Calculated properties

According to r²SCAN+rVV10//rev-vdW-DF2, the splitting of surface-bound SiH2Cl2 into adsorbed SiH2Cl and one chlorine adatom on the silicon-terminated (110) face of Mo3Si precovered with 5.9 iodine atoms per square nanometer (1.35 nm² cell) (remark: the same calculation in rev-vdW-DF2 missed its lab check on clean surfaces' barriers; the saddle has no imaginary mode on a rigid slab; the layer rearranges into a higher form than its reference, and a lower one may exist; DFT didn't follow the whole path; it binds differently on the clean surface) has a difference in gas-referenced transition-state energy between the covered and clean surfaces (covered − clean) of 3.06 eV.
According to DD-RSH-CAM, a W interstitial defect in alpha-molybdic oxide (Pnma) (remark: a lower state may be missing; a further charge may be stable; this method missed its lab check) has a maximum stable charge state, q_max of 6 e and a lowest stable charge state q of 0.00 e.
According to rev-vdW-DF2, the band of the wag of NH2 bonded to Ru and Si (mixed with the twist of NH2 bonded to Ru and Si; one mode per cell) at the reacting site after the step Ru(chd)(CO)3 → Ru(chd)(CO)2* + CO (chd = 1,3-cyclohexadiene) on β-Si3N4(0001) functionalized with NH2 at 6.0/nm² and NH at 6.0/nm² (1.5 nm² cell) (remark: not checked against measurements; the product may have lower forms) has an integrated IR absorption intensity per cell, polarised along the surface normal of 51 km/mol.
According to PBE0-D3(BJ)/SMD//B3LYP-D4, the aqueous cleavage of the Ti-O bond of Ti(OH)F2-OTi(OH)3 (a cluster model of TiO2) by acid hydrolysis with H3O⁺ (3 further explicit waters, etchant at 1 mol/L, hydrolysis) (remark: this method missed its lab check; the metal has fewer neighbors than in many solids, so may react far more easily than its film; the metal may hold too few waters; ωB97M-V's barriers on metals are below measured ones; forms with a further bridge, which can be much lower, were left out) has a ΔG‡(25 °C, largest rise from reactants or any earlier minimum) of 43.9 kJ mol⁻¹ and a log10(k_Eyring/s⁻¹) per bond at 25 °C with 1 mol/L etchant of 5.1.
At the HSE06 level, a defect pair of a Cr interstitial defect and a Zn substitutional in diamond cubic silicon (Fd-3m) (charge -1, spin 5/2, about C3v symmetry, nucleus: Si with 3 Si at 2.34 to 2.38 Å, 1 Zn at 2.45 Å and 1 Cr at 2.68 Å, 2.68 Å from the atom with the most spin, mean of 3 alike) (remark: rough, as it's sensitive to the k-mesh; the isotropic part lacks core polarization) shows a ²⁹Si HFC A_xx (principal value of smallest magnitude) of 0.95 MHz, a middle principal silicon-29 HFC value by magnitude of 5.24 MHz and a ²⁹Si A-tensor eigenvalue of greatest magnitude of 6.04 MHz.
According to HSE06, polar orthorhombic (Pca21) ZrO2 with Al on 6.25% of the cation sites and Cl on 3.12% of the anion sites (stress-free, one quasi-random Zr30Al2O62Cl2 cell, single domain, axis 1 the long one and 3 along the polarization as counted from fluorite) (remark: not checked against measurements) has an elastic constant C44 of 80 GPa, an elastic constant C55 of 43 GPa and an elastic constant C66 of 91 GPa.
At the r2SCAN level, an O atom (bonded to 1 In and 2 Ga; 3.72 Å from the defect) at an O vacancy with one H 3.0 Å away (charge -1; as H on metal; the missing O was bonded to 3 Ga; the metals nearest to the vacant site are Ga at 1.4 Å, Ga at 1.7 Å, Ga at 2.2 Å, Ga at 3.5 Å and Ga at 3.5 Å) in amorphous InGaO_x (In/Ga = 1/5) (remark: such values missed their lab check; a learned potential made the glass; metals trap two of the electrons, and in HSE06 such forms are almost never as stable as charge +1; includes a lasting rearrangement of the glass) shows a C_Q(¹⁷O) of 4.16 MHz and an EFG tensor asymmetry of 0.36.
According to r²SCAN-D4/SMD//B3LYP-D4, low-k OSG Si-O scission by HF with HCl (aqueous, cluster model Si(CH3)(OH)2-OSi(OH)3) (3 further explicit waters, etchant at 1 mol/L, its parts already together, associative path) (remark: this method missed its lab check; in ωB97M-V/SMD it lies below a neighboring minimum, so is no barrier from that side) has a free energy of the third transition state (Si-O bond breaking with hydrogen transfer) with respect to the isolated reactants at 25 °C of 33.8 kJ mol⁻¹.
According to ωB97M-V//ωB97X-D3(BJ), the protonolysis reaction W(CH3)6(g) + HCOOH(g) → W(HCOO)(CH3)5(g) + CH4(g) has a ratio of the Eckart tunneling-corrected to the uncorrected rate constant for the highest TS at 100 °C of 2.2, a ratio of the Eckart tunneling-corrected to the uncorrected rate constant for the highest TS at 200 °C of 1.6, a ratio of the Eckart tunneling-corrected to the uncorrected rate constant for the highest TS at 300 °C of 1.4 and a ratio of the Eckart tunneling-corrected to the uncorrected rate constant for the highest TS at 400 °C of 1.3.
At the HISS + transition-state theory with a kT/h prefactor level, near-interfacial oxygen vacancy in the Al2SiO5/GaN(0001) system (2.4 Å into the amorphous Al2SiO5 from interface 1, the Ga face, (0001), of GaN against Al2SiO5, total charge +1, reaction: among the atoms of Si-H-Si, a step that breaks O-Al, O-Si, O-Al and Si-H and forms O-H, Al-O and Si-Si) (remark: one path at one site in one model; a more direct path may be much lower; not checked against measurements) shows a base-10 logarithm of the zero-point-corrected forward rate in s⁻¹ at 125 °C of -25.6 and a base-10 logarithm of the zero-point-corrected forward rate in s⁻¹ at 400 °C of -9.7.
At the HSE06 level, Se on Si's site near the interface of pseudomorphic Si0.75Ge0.25 on Si(001) (2.0 Å into the Si from interface 1, at a site bonded to 4 Si) (remark: one site in one model; this method missed its lab check) shows a thermodynamic charge-state transition energy (+1/0) from the top of the silicon valence band of 0.90 eV and a (+1/0) charge transition level below the CBM of Si of 0.23 eV.
According to HSE06 ΔSCF on r²SCAN+rVV10 geometries, an O atom (in Cl2OV; bonded to V; accepting an H bond from O) of the adsorbed product of the step O-H* + VOCl3 → O-VOCl2* + HCl on hydroxylated α-Al2O3(0001), with 15.3 bridging OH per nm² (coverage 0.73 per nm²) (remark: not checked against measurements; the product may have lower forms; less sure, as electrons probably drifted into a level that the hole pulls down) has an O 1s binding energy shift relative to O bonded to V in gas-phase VOCl3 of -3.46 eV.
At the LC-ωPBE-D3(BJ)/SMD//B3LYP-D4 level, the Si–C cleavage reaction Si(OH)2F–CH3 + H2O in aqueous solution (ethylenediamine-assisted, cluster model of low-k OSG) (3 further explicit waters, etchant at 1 mol/L, associative path) (remark: this method missed its lab check; the change with temperature is unreliable) shows a log10(k_Eyring/s⁻¹) per bond at 80 °C with 1 mol/L etchant of -9.1.
At the r2SCAN level, an In atom (neighbours O at 2.14, 2.15, 2.16, 2.18 and 2.34 Å; H at 1.96 Å; nearest metal In at 3.25 Å; 1.96 Å from the defect) at an O vacancy holding two H (charge +2; as one H on metal and a hydroxyl; the missing O was bonded to 4 In; nearest metals In at 2.1 Å, In at 2.1 Å, In at 2.4 Å, In at 2.6 Å and In at 3.5 Å) in amorphous In2O3 (a-In2O3) (remark: not checked against measurements; a learned potential made the glass; without the cell's charged background, about 0.2 eV higher per unit of positive charge; with the core hole its sign may differ) shows an In 1s binding energy shift in the initial-state approximation, relative to the In mean in the pristine film of 0.46 eV and a change in the atom's initial-state In 1s binding energy on introducing the defect of 0.28 eV.
At the r2SCAN level, a Zn atom (bonded to 4 O; 3.44 Å from the defect) at interstitial H (charge -1; as a hydroxyl; nearest metals Ga at 2.3 Å, Zn at 2.4 Å, Ga at 2.6 Å, Ga at 2.7 Å and Zn at 2.8 Å) in amorphous GaZnO_x (Ga/Zn = 1/2) (remark: not checked against measurements; a learned potential made the glass; it may ionize in a larger cell; metals trap two of the electrons, and in HSE06 such forms are almost never as stable as charge +1; without the cell's charged background, about 0.2 eV higher per unit of positive charge; with the core hole its sign may differ) shows a Zn 1s binding energy shift in the initial-state approximation, relative to the Zn mean in the pristine film of -0.06 eV and a change in the atom's initial-state Zn 1s binding energy on introducing the defect of -0.02 eV.
At the optB86b-vdW on r²SCAN geometries level, Fe diffusing by the vacancy mechanism in niobium disilicide (P6_222) (on Nb's site, paired with a vacancy of Nb) shows a local magnetic moment on Fe in the transition state of 0 μB.